First-principles data

crystal & symmetry & functional & result \\
\hline
Sc4N & C2/c & DFT (r2SCAN) & Sc 3d PDOS per atom integrated over occupied states 1.7; barycentre of the filled part of the Sc 3d band referenced to the Fermi energy -1.33 eV; N 2p PDOS per atom integrated over occupied states 4.3; barycentre of the filled part of the N 2p band referenced to the Fermi energy -4.50 eV \\
ordered HgSe$_{0.25}$S$_{0.75}$ & #31 & r²SCAN+rVV10 & Hg 5d PDOS per atom integrated over occupied states 10; barycentre of the filled part of the Hg 5d band referenced to the Fermi energy -6.59 eV; Se 4p PDOS per atom integrated over occupied states 5.0; barycentre of the filled part of the Se 4p band referenced to the Fermi energy -2.46 eV; S 3p PDOS per atom integrated over occupied states 5.0; barycentre of the filled part of the S 3p band referenced to the Fermi energy -2.89 eV \\
wolframite-type NiWO$_4$ & - & r²SCAN+U & Ni 3d PDOS per atom integrated over occupied states 8.2; occupied Ni 3d band centre relative to the VBM -2.34 eV; W 5d PDOS per atom integrated over occupied states 3.0; occupied W 5d band centre relative to the VBM -4.37 eV; O 2p PDOS per atom integrated over occupied states 4.9; occupied O 2p band centre relative to the VBM -2.90 eV \\
Sc3HfP4 & Cmmm & DFT (r2SCAN) & Sc 3d PDOS per atom integrated over occupied states 1.8; Hf 5d PDOS per atom integrated over occupied states 2.9; P 3p PDOS per atom integrated over occupied states 4.0; barycentre of the filled part of the P 3p band referenced to the Fermi energy -3.43 eV \\
CaRh$_3$GaGe & #187 & DFT (r2SCAN) & Rh 4d PDOS per atom integrated over occupied states 8.5; barycentre of the filled part of the Rh 4d band referenced to the Fermi energy -2.31 eV; Ga 4s PDOS per atom integrated over occupied states 1.2; barycentre of the filled part of the Ga 4s band referenced to the Fermi energy -6.99 eV; Ga 4p PDOS per atom integrated over occupied states 2.2; barycentre of the filled part of the Ga 4p band referenced to the Fermi energy -3.21 eV \\
C$_{18}$H$_{14}$FNO$_3$S & #2 & r²SCAN+rVV10 & C 2p PDOS per atom integrated over occupied states 2.8; occupied C 2p band centre relative to the VBM -4.76 eV; H 1s PDOS per atom integrated over occupied states 0.7; occupied H 1s band centre relative to the VBM -5.86 eV; O 2p PDOS per atom integrated over occupied states 4.6; occupied O 2p band centre relative to the VBM -4.10 eV \\
KBeInF$_6$ & #11 & DFT (r2SCAN) & K 3p PDOS per atom integrated over occupied states 6.0; occupied K 3p band centre relative to the VBM -8.90 eV; In 5s PDOS per atom integrated over occupied states 0.4; occupied In 5s band centre relative to the VBM -4.36 eV; In 5p PDOS per atom integrated over occupied states 0.6; occupied In 5p band centre relative to the VBM -2.75 eV \\
Rh$_2$NbIn & #123 & DFT (r2SCAN) & Rh 4d PDOS per atom integrated over occupied states 8.3; barycentre of the filled part of the Rh 4d band referenced to the Fermi energy -2.75 eV; Nb 4d PDOS per atom integrated over occupied states 4.0; barycentre of the filled part of the Nb 4d band referenced to the Fermi energy -2.60 eV; In 5s PDOS per atom integrated over occupied states 1.0; barycentre of the filled part of the In 5s band referenced to the Fermi energy -6.76 eV \\
C$_{11}$H$_{13}$CuN$_5$O$_4$ & #2 & r²SCAN+rVV10 & N 2p PDOS per atom integrated over occupied states 3.6; occupied N 2p band centre relative to the VBM -4.64 eV; H 1s PDOS per atom integrated over occupied states 0.6; occupied H 1s band centre relative to the VBM -5.88 eV \\
CaY4S7 & Cm & DFT (r2SCAN) & Y 4d PDOS per atom integrated over occupied states 1.7; S 3p PDOS per atom integrated over occupied states 4.9; occupied S 3p band centre relative to the VBM -2.07 eV \\
MnNiAu & #44 & DFT (r2SCAN) & Mn 3d PDOS per atom integrated over occupied states 5.6; barycentre of the filled part of the Mn 3d band referenced to the Fermi energy -2.92 eV; Ni 3d PDOS per atom integrated over occupied states 8.9; barycentre of the filled part of the Ni 3d band referenced to the Fermi energy -1.68 eV; Au 5d PDOS per atom integrated over occupied states 9.7; barycentre of the filled part of the Au 5d band referenced to the Fermi energy -5.11 eV \\
AgP3Se6 & C2 & r²SCAN+rVV10 & Ag 4d PDOS per atom integrated over occupied states 9.9; occupied Ag 4d band centre relative to the VBM -3.49 eV; P 3p PDOS per atom integrated over occupied states 3.0; Se 4p PDOS per atom integrated over occupied states 4.3; occupied Se 4p band centre relative to the VBM -3.24 eV \\